DFT results

crystal & space group & method & result \\
\hline
rhombohedral ZnNi$_2$IrO$_6$ & R3, #146 & r²SCAN+U & zinc 3d occupation number per atom 9.9; occupied Zn 3d band center relative to the valence band maximum -5.07 eV; nickel 3d occupation number per atom 8.2; occupied Ni 3d band center relative to the valence band maximum -3.07 eV; iridium 5d occupation number per atom 6.2; occupied Ir 5d band center relative to the valence band maximum -4.74 eV \\
RbZnBP2O8 & P-1 & r2SCAN & phosphorus 3p occupation number per atom 1.1; occupied P 3p band center relative to the valence band maximum -5.28 eV; oxygen 2p occupation number per atom 5.1; occupied O 2p band center relative to the valence band maximum -2.86 eV \\
tetragonal Sr$_2$CuGa$_3$Sn$_4$ & P-4m2, #115 & r2SCAN & copper 3d occupation number per atom 9.8; occupied Cu 3d band centre relative to E$_F$ -2.97 eV; gallium 4s occupation number per atom 1.2; occupied Ga 4s band centre relative to E$_F$ -6.75 eV; gallium 4p occupation number per atom 2.3; occupied Ga 4p band centre relative to E$_F$ -3.81 eV \\
monoclinic RhCl4F6 & P21/c & r²SCAN+rVV10 & rhodium 4d occupation number per atom 6.3; occupied Rh 4d band center relative to the valence band maximum -4.64 eV; chlorine 3p occupation number per atom 4.6; occupied Cl 3p band center relative to the valence band maximum -3.06 eV; fluorine 2p occupation number per atom 5.5; occupied F 2p band center relative to the valence band maximum -3.36 eV \\
orthorhombic Y$_6$AuIn$_5$ & Cmmm, #65 & r2SCAN & indium 5p occupation number per atom 2.3; occupied In 5p band centre relative to E$_F$ -2.18 eV \\
triclinic NaTl$_2$CuF$_8$ & P-1, #2 & r²SCAN+U & fluorine 2p occupation number per atom 5.6; occupied F 2p band centre relative to E$_F$ -5.00 eV \\
orthorhombic SrPt$_5$Al$_2$ & Immm, #71 & r2SCAN & platinum 5d occupation number per atom 9.1; occupied Pt 5d band centre relative to E$_F$ -3.39 eV; aluminum 3p occupation number per atom 2.1; occupied Al 3p band centre relative to E$_F$ -4.26 eV \\
TaV2PtN & P4/mmm & r2SCAN & nitrogen 2p occupation number per atom 4.1; occupied N 2p band centre relative to E$_F$ -6.42 eV \\
monoclinic Cs$_3$AuHCl & P2$_1$/m, #11 & r²SCAN+rVV10 & chlorine 3p occupation number per atom 5.8; occupied Cl 3p band center relative to the valence band maximum -2.72 eV \\
tetragonal HfPtAu & I4mm, #107 & r2SCAN & hafnium 5d occupation number per atom 3.0; occupied Hf 5d band centre relative to E$_F$ -3.34 eV; platinum 5d occupation number per atom 9.0; occupied Pt 5d band centre relative to E$_F$ -3.53 eV; gold 5d occupation number per atom 9.5; occupied Au 5d band centre relative to E$_F$ -5.32 eV \\
TlPaWO6 & Imma & r2SCAN & thallium 6s occupation number per atom 1.9; occupied Tl 6s band center relative to the valence band maximum -3.47 eV; thallium 6p occupation number per atom 0.4; occupied Tl 6p band center relative to the valence band maximum -2.46 eV; protactinium 6d occupation number per atom 1.6; occupied Pa 6d band center relative to the valence band maximum -3.18 eV \\
tetragonal Sr$_2$MgIn$_4$Al$_3$ & P-4m2, #115 & r2SCAN & indium 5s occupation number per atom 1.2; occupied In 5s band centre relative to E$_F$ -6.03 eV; indium 5p occupation number per atom 2.6; occupied In 5p band centre relative to E$_F$ -2.72 eV; aluminum 3p occupation number per atom 2.4; occupied Al 3p band centre relative to E$_F$ -3.05 eV \\
monoclinic AgCd$_5$Cl$_{12}$ & C2/m, #12 & r²SCAN+rVV10 & silver 4d occupation number per atom 9.5; occupied Ag 4d band center relative to the valence band maximum -2.98 eV; cadmium 4d occupation number per atom 10; occupied Cd 4d band center relative to the valence band maximum -6.96 eV; chlorine 3p occupation number per atom 5.6; occupied Cl 3p band center relative to the valence band maximum -2.00 eV \\
YAg2AsSe4 & P2/m & r2SCAN & silver 4d occupation number per atom 9.9; occupied Ag 4d band center relative to the valence band maximum -3.58 eV; yttrium 4d occupation number per atom 1.8; arsenic 4s occupation number per atom 2.0; occupied As 4s band center relative to the valence band maximum -10.54 eV; arsenic 4p occupation number per atom 2.6 \\
Sc4Ir2PdZn & R-3m & r2SCAN & scandium 3d occupation number per atom 1.9; occupied Sc 3d band centre relative to E$_F$ -2.60 eV; iridium 5d occupation number per atom 8.1; occupied Ir 5d band centre relative to E$_F$ -2.98 eV; palladium 4d occupation number per atom 9.3; occupied Pd 4d band centre relative to E$_F$ -3.86 eV \\
monoclinic YNiF$_5$ & C2/c, #15 & r²SCAN+U & yttrium 4d occupation number per atom 0.9; occupied Y 4d band center relative to the valence band maximum -3.40 eV; nickel 3d occupation number per atom 8.1; occupied Ni 3d band center relative to the valence band maximum -1.42 eV; fluorine 2p occupation number per atom 5.6; occupied F 2p band center relative to the valence band maximum -2.84 eV \\
orthorhombic V$_2$Ru & Cmcm, #63 & r2SCAN & vanadium 3d occupation number per atom 3.9; occupied V 3d band centre relative to E$_F$ -2.19 eV; ruthenium 4d occupation number per atom 7.3; occupied Ru 4d band centre relative to E$_F$ -3.52 eV \\
orthorhombic Sr$_2$InRhO$_5$ & Cmc2$_1$, #36 & r2SCAN & indium 5s occupation number per atom 0.6; occupied In 5s band center relative to the valence band maximum -5.95 eV; indium 5p occupation number per atom 0.7; occupied In 5p band center relative to the valence band maximum -4.29 eV; rhodium 4d occupation number per atom 7.4; occupied Rh 4d band center relative to the valence band maximum -2.17 eV \\
cubic LiVCoGa & F-43m, #216 & r2SCAN & vanadium 3d occupation number per atom 4.0; occupied V 3d band center relative to the valence band maximum -1.56 eV; cobalt 3d occupation number per atom 7.9; occupied Co 3d band center relative to the valence band maximum -1.80 eV; gallium 4s occupation number per atom 1.2; occupied Ga 4s band center relative to the valence band maximum -7.07 eV \\
tetragonal Sr$_2$Ru$_7$B$_8$ & P4$_2$/m, #84 & r2SCAN & ruthenium 4d occupation number per atom 7.3; occupied Ru 4d band centre relative to E$_F$ -2.91 eV; boron 2p occupation number per atom 2.4; occupied B 2p band centre relative to E$_F$ -4.58 eV \\
trigonal Y$_3$ZnIn$_2$ & P-3m1, #164 & r2SCAN & yttrium 4d occupation number per atom 2.2; occupied Y 4d band centre relative to E$_F$ -1.86 eV; zinc 3d occupation number per atom 10; occupied Zn 3d band centre relative to E$_F$ -7.23 eV; indium 5s occupation number per atom 1.2; occupied In 5s band centre relative to E$_F$ -5.90 eV \\
Pt3In2Ge & Cmcm & r2SCAN & platinum 5d occupation number per atom 9.0; occupied Pt 5d band centre relative to E$_F$ -3.67 eV; indium 5s occupation number per atom 1.2; occupied In 5s band centre relative to E$_F$ -5.90 eV; indium 5p occupation number per atom 1.9; occupied In 5p band centre relative to E$_F$ -3.93 eV \\
NiAs-type CoSb & - & r2SCAN & cobalt 3d occupation number per atom 8.0; occupied Co 3d band centre relative to E$_F$ -1.75 eV; antimony 5s occupation number per atom 1.7; occupied Sb 5s band centre relative to E$_F$ -9.93 eV; antimony 5p occupation number per atom 3.4; occupied Sb 5p band centre relative to E$_F$ -3.93 eV \\
FeAl2O4 & P1 & r²SCAN+U & iron 3d occupation number per atom 6.2; occupied Fe 3d band center relative to the valence band maximum -3.72 eV; aluminum 3p occupation number per atom 0.7; occupied Al 3p band center relative to the valence band maximum -6.25 eV; oxygen 2p occupation number per atom 5.2; occupied O 2p band center relative to the valence band maximum -5.21 eV \\
Nb6Rh5Ir & Immm & r2SCAN & niobium 4d occupation number per atom 4.1; occupied Nb 4d band centre relative to E$_F$ -2.51 eV; rhodium 4d occupation number per atom 8.2; occupied Rh 4d band centre relative to E$_F$ -2.97 eV; iridium 5d occupation number per atom 7.8; occupied Ir 5d band centre relative to E$_F$ -3.31 eV \\
orthorhombic TiPdIn$_2$ & Cmcm, #63 & r2SCAN & titanium 3d occupation number per atom 2.8; occupied Ti 3d band centre relative to E$_F$ -1.35 eV; palladium 4d occupation number per atom 9.3; occupied Pd 4d band centre relative to E$_F$ -3.68 eV; indium 5s occupation number per atom 1.1; occupied In 5s band centre relative to E$_F$ -6.20 eV \\
YAg8Zn4 & I4/mmm & r2SCAN & yttrium 4d occupation number per atom 2.2; occupied Y 4d band centre relative to E$_F$ -2.30 eV; silver 4d occupation number per atom 9.9; occupied Ag 4d band centre relative to E$_F$ -5.11 eV; zinc 3d occupation number per atom 10; occupied Zn 3d band centre relative to E$_F$ -7.69 eV \\
rhombohedral Mg$_2$ZnNpO$_6$ & R3, #146 & r²SCAN+U & oxygen 2p occupation number per atom 4.9; occupied O 2p band center relative to the valence band maximum -2.30 eV \\
Ba2PdAu3Ge4 & P-4m2 & r2SCAN & barium 5p occupation number per atom 6.0; occupied Ba 5p band centre relative to E$_F$ -13.41 eV; palladium 4d occupation number per atom 9.3; occupied Pd 4d band centre relative to E$_F$ -3.04 eV; gold 5d occupation number per atom 9.6; occupied Au 5d band centre relative to E$_F$ -5.06 eV \\
La2Fe2Ga2C & C2/m & r2SCAN & lanthanum 5d occupation number per atom 2.1; occupied La 5d band centre relative to E$_F$ -2.33 eV; lanthanum 4f occupation number per atom 0.2; occupied La 4f band centre relative to E$_F$ -1.65 eV; iron 3d occupation number per atom 6.6; occupied Fe 3d band centre relative to E$_F$ -2.53 eV \\
LaPt2Al & P63/mmc & r2SCAN & lanthanum 5d occupation number per atom 2.0; occupied La 5d band centre relative to E$_F$ -2.92 eV; lanthanum 4f occupation number per atom 0.2; occupied La 4f band centre relative to E$_F$ -2.38 eV; platinum 5d occupation number per atom 9.0; occupied Pt 5d band centre relative to E$_F$ -3.59 eV \\
cubic ScIr$_2$Al & Fm-3m, #225 & r2SCAN & scandium 3d occupation number per atom 1.9; occupied Sc 3d band centre relative to E$_F$ -3.50 eV; iridium 5d occupation number per atom 8.1; occupied Ir 5d band centre relative to E$_F$ -3.50 eV; aluminum 3p occupation number per atom 2.3; occupied Al 3p band centre relative to E$_F$ -4.41 eV \\